First-principles data

hybrid DFT (HSE06) gives a scandium monovacancy in cubic O$_{3}$Sc$_{2}$ (ground-state configuration in each charge state) (remark: not checked against measurements) a change in charged-state formation energy at E$_{F}$ = VBM, q = -3, hydrostatic ΔV/V = -1.5% of 174 meV, a change in charged-state formation energy at E$_{F}$ = VBM, q = -3, hydrostatic ΔV/V = +1.5% of -185 meV, a formation energy relative to the unstrained crystal at -2% biaxial strain in the (001) plane, most stable orientation, defect charge -3, Fermi energy at the valence band edge of 2 meV, a formation energy relative to the unstrained crystal at +2% biaxial strain in the (001) plane, most stable orientation, defect charge -3, Fermi energy at the valence band edge of -605 meV, a formation enthalpy change of the defect in charge state -3 with uniaxial loading along [110] to -1% strain, preferred orientation, Fermi energy at the valence-band edge of -34 meV and a formation enthalpy change of the defect in charge state -3 with uniaxial loading along [110] to +1% strain, preferred orientation, Fermi energy at the valence-band edge of -143 meV.
DFT-PBEsol predicts that a substitutional niobium impurity in face-centered cubic Ir (remark: this method missed its lab check) has a change in defect formation energy at -1.5% volumetric strain under hydrostatic deformation of 94 meV, a change in defect formation energy at +1.5% volumetric strain under hydrostatic deformation of -93 meV, a ΔE$_{f}$ at -2% biaxial strain in the (111) plane of 192 meV, a ΔE$_{f}$ at +2% biaxial strain in the (111) plane of -180 meV, a formation energy relative to the unstrained crystal at -1% strain under [100] uniaxial stress of 26 meV and a formation energy relative to the unstrained crystal at +1% strain under [100] uniaxial stress of -28 meV.
RPBE predicts that a substitutional zirconium impurity in Ni in #225 (remark: this method missed its lab check) has a change in defect formation energy at -1.5% volumetric strain under hydrostatic deformation of 170 meV, a change in defect formation energy at +1.5% volumetric strain under hydrostatic deformation of -162 meV, a ΔE$_{f}$ at -2% biaxial strain in the (111) plane of 329 meV, a ΔE$_{f}$ at +2% biaxial strain in the (111) plane of -300 meV, a formation energy relative to the unstrained crystal at -1% strain under [100] uniaxial stress of 31 meV and a formation energy relative to the unstrained crystal at +1% strain under [100] uniaxial stress of -32 meV.
hybrid DFT (HSE06) gives nitrogen substituting for oxygen next to an interstitial hydrogen atom in alpha-Al$_{2}$O$_{3}$ (ground-state configuration in each charge state) (remark: the supercell may bias an open shell's anisotropy; not checked against measurements) a change in charged-state formation energy at E$_{F}$ = VBM, q = +1, hydrostatic ΔV/V = -1.5% of 113 meV, a change in charged-state formation energy at E$_{F}$ = VBM, q = +1, hydrostatic ΔV/V = +1.5% of -112 meV, a ΔE$_{form}$ (-2% biaxial strain, (001) plane, q = +1, E$_{F}$ at VBM) of 154 meV, a ΔE$_{form}$ (+2% biaxial strain, (001) plane, q = +1, E$_{F}$ at VBM) of 29 meV, a formation enthalpy change of the defect in charge state +1 with uniaxial loading along [100] to -1% strain, preferred orientation, Fermi energy at the valence-band edge of 17 meV and a formation enthalpy change of the defect in charge state +1 with uniaxial loading along [100] to +1% strain, preferred orientation, Fermi energy at the valence-band edge of -12 meV.